DFT results

Al4P3As (P-4m2)
functional: r2SCAN meta-GGA
hole mass (harmonic mean over directions): 0.365 m_e

Si2AsN3 (P21)
functional: rev-vdW-DF2
hole mass (harmonic mean over directions): 0.771 m_e

Mg5TeSe4 (Immm, no. 71)
functional: r2SCAN meta-GGA
hole mass (harmonic mean over directions): 0.458 m_e

Sr3Cu2Mg2P4 (P-3m1, no. 164)
functional: r2SCAN+SOC
hole mass (harmonic mean over directions): 0.243 m_e

Ga3BP4 (P-4m2, no. 115)
functional: DFT (PBEsol)
hole mass (harmonic mean over directions): 0.231 m_e
shear modulus (Hill average): 63.45 GPa
Young's modulus (Hill average): 156.8 GPa
elastic constant C11: 187.7 GPa
elastic constant C12: 36.20 GPa

LuScCF2 (C2/m, no. 12)
functional: HSE06+D3(BJ)
remark: doubtful
hole mass (harmonic mean over directions): 0.847 m_e

CaC2N2SeS (P-1, no. 2)
functional: r2SCAN+SOC
remark: doubtful: it relaxed to a cell whose proportions differ from the given one's by over 8%
hole mass (harmonic mean over directions): 1.770 m_e
energy of mixing from CaC2N2S2 and CaC2N2Se2 in the C2/c structure: 2.391 meV/atom

Al3SbS4Se2 (Cm, no. 8)
functional: LAK
hole mass (harmonic mean over directions): 1.159 m_e

BaPbSn2F8 (Imm2)
functional: WC
hole mass (harmonic mean over directions): 2.245 m_e

PbCl2F (I4/mmm, no. 139)
functional: HSE06 hybrid DFT
hole mass (harmonic mean over directions): 0.488 m_e

Sr2CaTe3 (P-3m1, no. 164)
functional: SOGGA
hole mass (harmonic mean over directions): 0.309 m_e
shear modulus (Hill average): 22.85 GPa
Young's modulus (Hill average): 57.04 GPa
elastic constant C11: 66.31 GPa
elastic constant C12: 19.37 GPa

InGa2Al2P5 (Imm2, no. 44)
functional: DFT-LDA
hole mass (harmonic mean over directions): 0.282 m_e

Sc3Br2ClI6 (Cm)
functional: DFT-LDA
remark: doubtful
hole mass (harmonic mean over directions): 1.768 m_e

RbScC2O6 (R-3, no. 148)
functional: DFT (PBEsol)
remark: doubtful
hole mass (harmonic mean over directions): 4.304 m_e

Be2SbN3 (Cmc21, no. 36)
functional: DFT-LDA
hole mass (harmonic mean over directions): 0.580 m_e

Mg2Hg5S7 (R3m, no. 160)
functional: r2SCAN meta-GGA
hole mass (harmonic mean over directions): 0.220 m_e